Computed values

RhIn5 (space group I4/mcm), neutral In vacancy (9-fold site), 24-atom cell, In-rich by r²SCAN+SOC (remark: doubtful) -> E_form 0.34 eV
Ni3Fe (space group Cm, monoclinic), neutral O interstitial, nickel-rich, 32 atoms/cell by r²SCAN+rVV10 (remark: doubtful: it includes the strain energy of another functional's geometry) -> E_form -0.16 eV
In3AlN4 (space group Pmn21, orthorhombic), neutral In antisite on the Al site, 32-atom host supercell, chemical potentials taken from the elemental phases by DFT-r2SCAN -> E_form 2.59 eV
TaNbCN (space group P63mc), neutral C vacancy, 32-atom cell, from the pure elements by DFT-r2SCAN -> E_form 1.53 eV
NaBaGaF6 (space group P312, trigonal), neutral Cu interstitial, 27-atom host supercell, chemical potentials taken from the elemental phases by optB88-vdW (remark: doubtful: it includes the strain energy of another functional's geometry) -> E_form 2.34 eV
ZrNb5N6 (space group R32), neutral N vacancy, 48-atom cell, from the pure elements by DFT-HSE06 (remark: doubtful: it includes the strain energy of another functional's geometry) -> E_form 2.98 eV
Hf2Pd9Bi (space group P4/mmm, tetragonal), neutral Pd vacancy (site 4 of 4), 24-atom host supercell, chemical potentials taken from the elemental phases by vdW-DF2 (remark: doubtful: it includes the strain energy of another functional's geometry) -> E_form 0.38 eV
Mn3Pt5 (space group P2/m, monoclinic), neutral H interstitial, manganese-rich, 32 atoms/cell by MACE-MPA-0 (machine-learned potential) -> E_form 0.34 eV
Mg2HgZnS4 (space group P3m1), neutral F interstitial, 32-atom cell, from the pure elements by PBEsol+D3 (remark: doubtful: it includes the strain energy of another functional's geometry) -> E_form -2.16 eV
Sn2GeSi (space group I-42d, tetragonal), neutral Ge vacancy, 32-atom host supercell, chemical potentials taken from the elemental phases by LAK (remark: doubtful: it includes the strain energy of another functional's geometry) -> E_form 1.80 eV
Hf2PdNi3Al2 (space group P3m1, trigonal), neutral Ni antisite on the Al site (next to 6 Ni), 32-atom host supercell, chemical potentials taken from the elemental phases by r²SCAN+rVV10 -> E_form 1.61 eV
Zr3Ge2SiN8 (space group Imm2, orthorhombic), neutral Ge vacancy, 28-atom host supercell, chemical potentials taken from the elemental phases by DFT (LDA) (remark: doubtful: it includes the strain energy of another functional's geometry) -> E_form 3.06 eV
Sc8CN3S3 (space group R-3m), neutral C-on-N antisite, 60-atom cell, from the pure elements by PET-OMAD-S (machine-learned potential) -> E_form 2.47 eV
La3GeSe2 (space group Immm), neutral La interstitial, 30-atom cell, from the pure elements by rev-vdW-DF2 (remark: doubtful: it includes the strain energy of another functional's geometry) -> E_form 4.36 eV
Ti3HfCN3 (space group Pm-3m, cubic), neutral N vacancy, 32-atom host supercell, chemical potentials taken from the elemental phases by SevenNet-0 (machine-learned potential) -> E_form 3.30 eV
Li2PdSb (space group F-43m, cubic), neutral Li vacancy (next to 4 Li and 4 Pd), 32-atom host supercell, chemical potentials taken from the elemental phases by r²SCAN+SOC -> E_form 1.42 eV
Zr6IrSb2 (space group P31m), neutral Zr-on-Sb antisite, 27-atom cell, from the pure elements by DFT-r2SCAN -> E_form 3.19 eV
YRuRh2C (space group P4/mmm, tetragonal), neutral Y vacancy, 30-atom host supercell, chemical potentials taken from the elemental phases by PET-OMat-S (machine-learned potential) -> E_form 4.77 eV
HfSnS3Te (space group Cm, monoclinic), neutral S antisite on the Te site (next to 3 Hf), 24-atom host supercell, chemical potentials taken from the elemental phases by r²SCAN+D3(BJ) -> E_form -1.26 eV
FeCo2 (space group R3m), neutral Fe vacancy (6-fold site), 24-atom cell, Fe-rich by DFT-HSE06 (remark: doubtful: it includes the strain energy of another functional's geometry) -> E_form -0.68 eV
Ga6PSb5 (space group Pm, monoclinic), neutral Ga vacancy (site 2 of 6), 24-atom host supercell, chemical potentials taken from the elemental phases by DFT (LDA) (remark: doubtful: it includes the strain energy of another functional's geometry) -> E_form 2.66 eV
Ca2Cu3Ga (space group P63/mmc, hexagonal), neutral Ca vacancy, 36-atom host supercell, chemical potentials taken from the elemental phases by DFT-r2SCAN -> E_form 1.13 eV
Ca3ZnO4 (space group Cmmm, orthorhombic), neutral Zn vacancy, 32-atom host supercell, chemical potentials taken from the elemental phases by DFT-HSE06 (remark: doubtful: it includes the strain energy of another functional's geometry) -> E_form 5.94 eV
InGaSTe, neutral Te antisite on the S site in a sheet, 36-atom host supercell, chemical potentials taken from the elemental phases by r²SCAN+D4 (remark: doubtful: it includes the strain energy of another functional's geometry) -> E_form 0.54 eV
CsRb4F5 (space group C2/m, monoclinic), neutral Cs antisite on the Rb site (site 2 of 2), 30-atom host supercell, chemical potentials taken from the elemental phases by DFT-r2SCAN -> E_form 0.07 eV
KTlCl2 (space group R-3m), neutral Tl vacancy, 28-atom cell, from the pure elements by SevenNet-0 (machine-learned potential) -> E_form 1.27 eV
Bi4Sb2Se3Te6 (space group P3m1, trigonal), neutral Bi antisite on the Sb site (next to 3 Se and 3 Te), 60-atom host supercell, chemical potentials taken from the elemental phases by SevenNet-0+D3(BJ) (machine-learned potential) -> E_form -0.33 eV
Ta2Nb5Pd (space group I4/mmm, tetragonal), neutral Ta antisite on the Pd site, 32-atom host supercell, chemical potentials taken from the elemental phases by DFT-HSE06 (remark: doubtful: it includes the strain energy of another functional's geometry) -> E_form 0.41 eV
TiNb2Sb (space group P42/mmc, tetragonal), neutral Nb vacancy, 32-atom host supercell, chemical potentials taken from the elemental phases by DFT-PBEsol -> E_form 1.88 eV
Mg4LaZn8 (space group C2/m), neutral Zn vacancy (site 2 of 4), 26-atom cell, from the pure elements by SevenNet-l3i5 (machine-learned potential) -> E_form 0.74 eV
Y6SbTe3S2 (space group C2/m, monoclinic), neutral Te vacancy (site 1 of 2), 36-atom host supercell, chemical potentials taken from the elemental phases by DFT-HSE06 (remark: doubtful: it includes the strain energy of another functional's geometry) -> E_form 3.85 eV
BaRh2B2 (space group I4/mmm, tetragonal), neutral Ba vacancy, 25-atom host supercell, chemical potentials taken from the elemental phases by DFT-r2SCAN -> E_form 2.77 eV